VAsF (Cmmm)
functional: r2SCAN+D3(BJ)
remark: not the ground state; doubtful: it includes the strain energy of another functional's geometry
formation enthalpy: -1.44 eV/atom

SrZnH$_{2}$F$_{2}$ (Cmmm)
functional: GGA-PBE
harmonic mean of the directional hole effective masses: 0.416 m0

ordered In$_{0.5}$Sc$_{0.5}$N (C2/m)
functional: PET-MAD-S 1.6+D3(BJ) (machine-learned potential)
formation enthalpy: -1.14 eV/atom

ordered Hf$_{0.5}$Ti$_{0.5}$NbO$_{4}$ (Pm), pressure: 8 GPa
functional: r²SCAN
calculated VBM–CBM gap: 0.00 eV

ScCoGa5 (P4/mmm)
functional: MACE-MPA-0 (machine-learned potential)
atomic volume: 16.3 Å³/atom

MgHfTi$_{2}$ (Pmm2), pressure: 8 GPa
functional: PET-OMAD-S (machine-learned potential)
atomic volume: 17.3 Å³/atom

ordered ZrS$_{1.75}$Se$_{0.25}$ (R3m)
functional: GGA-PBE
harmonic mean of the directional hole effective masses: 0.504 m0
Voigt–Reuss–Hill shear modulus: 26.13 GPa
Hill-averaged Young's modulus: 64.04 GPa
elastic stiffness coefficient c$_{11}$: 76.22 GPa
elastic stiffness coefficient c$_{12}$: 21.02 GPa

ordered W$_{0.5}$Mo$_{0.5}$SeTe (P$\bar{6}$m2), (0001) in-plane biaxial strain of +1.2%
functional: DFT-LDA
atomic volume: 22.1 Å³/atom